Calculated properties

1. hydroxylated wurtzite ZnO(0001), with 5.6 bridging OH per nm², surface Zn atom (bonded to 4 O; 1.4 Å below the adsorbate-free surface's top heavy atom) beside the adsorbed product of the step OH* + NH3 → NH2* + H2O, coverage 0.92 per nm²: r2SCAN on r2SCAN+rVV10 geometries (remark: the slab has an unscreened polarization field; the product may have lower forms) Bader charge on Zn in the ground state 1.28 e, Bader charge of Zn with the core hole (hole charge included) 1.85 e